Calculated properties

Q: What does r²SCAN+rVV10 give for monoclinic Ca1 La2 Se4 in #10 (at 600 K)?
A: The lattice contribution to the thermal conductivity is 1.5 W m-1 K-1, the isotopically pure lattice thermal conductivity is 1.5 W m-1 K-1, the lattice thermal conductivity at a grain size of 100 nm is 1.2 W m-1 K-1, the lattice thermal diffusivity is 1.1 mm²/s, the isochoric heat capacity per unit volume is 1.31 MJ/(m³ K) and the heat-capacity-weighted relative anharmonic linewidth (% of phonon frequency) is 3.5.

Task: estimate the DFT-r2SCAN result for Ca2MnGaS5 in Cmc21 (at 300 K).
Answer: third-order anharmonic force in classically sampled thermal configurations as a percent of the harmonic force 19, 100 × τ_4ph⁻¹/τ_total⁻¹ for heat-carrying modes 7 and coherence contribution to lattice thermal conductivity in percent 10

Q: What does r²SCAN+U and HSE06 give for triclinic In1 Mg2 O6 W1 in #1 (remark: signs depend on the cell's orientation)?
A: The piezoelectric charge constant (d21) is -2.8 pC/N, the piezoelectric charge constant (d22) is 2.2 pC/N, the piezoelectric charge constant (d23) is -0.2 pC/N, the piezoelectric charge constant (d24) is 4.3 pC/N, the piezoelectric charge constant (d25) is -2.7 pC/N and the piezoelectric charge constant (d26) is 4.6 pC/N.

Task: estimate the r²SCAN+U result for monoclinic Mn3 O14 P4 Sr1 in #14.
Answer: maximum phonon frequency 1223 cm^-1, highest long-wavelength LO phonon frequency ωLO 1223 cm^-1, phonon band center 473 cm^-1, Debye temperature from the mean lattice vibrational frequency 907 K, width of the widest forbidden frequency range between phonon bands 181 cm^-1 and phonon zero-point energy EZP 87.9 meV/atom